Computed values

At the r2SCAN-L level, IrPb (Cmcm) (remark: doubtful: it includes the strain energy of another functional's geometry) shows a formation energy from the elements of 0.16 eV per atom.
At the DFT (PBEsol) level, NbCrGaC (P63mc) shows a formation energy from the elements of -0.36 eV per atom.
According to DFT (r2SCAN), a Cd substitutional on Sn (CdSn) in tetragonal Pd5SnGe (No. 123) (sublattice concentration 1/4) has an a of 4.015 Å, a unit-cell parameter c of 6.988 Å, an average distance from the impurity site to the 12 nearest atoms of 2.851 Å and a change in cell volume per atom of -0.040 %.
At the DFT (LDA) level, the (110) surface plane of tetragonal Sc3AgIn2 (No. 123) (9.5-Å-thick slab) (remark: doubtful) shows a density of states within about 0.2 eV of the Fermi energy of 1.035 states/eV per atom.